Simulation summary

compound	system	theory	remark	result
CH2CCH2(ads) on Mo(111)	-	rev-vdW-DF2	this method missed its lab check	binding energy to the surface (negative if bound) -2.63 eV; formation energy with CH4(g) and H2(g) as reference states 2.07 eV
iPrOH adsorbed on Si(100)-(2×1), with one NH2 and one H on each dimer, and every NH2 on the same side of the row	adsorbed without dissociation, 0.85/nm²	rev-vdW-DF2//r2SCAN+rVV10	not checked against measurements	ΔE_ads (negative means binding) -0.65 eV
GeH4 adsorbed on amorphous InGaZnO4 with 6.9 OH per nm²	coverage 0.86 per nm², intact	HSE06-D3//r2SCAN+rVV10	not checked against measurements; one small patch, and a learned potential made the glass; the surface is metastable, as it has a lower form	ΔE_ads (negative means binding) -0.43 eV
EtOH adsorbed on bare Cu2O(111)	adsorbed without dissociation, 0.81/nm²	HSE06-D3//r2SCAN+rVV10	-	ΔE_ads (negative means binding) -1.39 eV
dicobalt hexacarbonyl tert-butylacetylene adsorbed on amorphous SiO2 with 4.1 OH per nm²	adsorbed without dissociation, 0.69/nm²	ωB97M-V//r2SCAN+rVV10	the same calculation in r2SCAN+rVV10 missed its lab check; one small patch, and a learned potential made the glass; the surface is metastable, as it has a lower form	ΔE_ads (negative means binding) -1.14 eV
CH3CH2CHCH2(ads) on Ru(0001)	-	RPBE//rev-vdW-DF2	the same calculation in rev-vdW-DF2 missed its lab check	binding energy to the surface (negative if bound) -0.28 eV; formation energy with CH4(g) and H2(g) as reference states 3.55 eV
cyclo[C(CH2CH3)(SiCl3)CHCHCHCH] adsorbed on Ni/Si-terminated NiSi(010) (axes b < a < c)	-	optB88-vdW//rev-vdW-DF2	the same calculation in rev-vdW-DF2 missed its lab check	binding energy to the surface (negative if bound) -2.11 eV; energy of formation from CH4(g), SiH4(g), HCl(g) and H2(g) 2.40 eV
adsorbed HfF4 on amorphous HfO2 at an OH coverage of 6.7 groups per nm²	adsorbed without dissociation, 0.84/nm²	HSE06-D3//r2SCAN+rVV10	not checked against measurements; one small patch, and a learned potential made the glass	ΔE_ads (negative means binding) -3.16 eV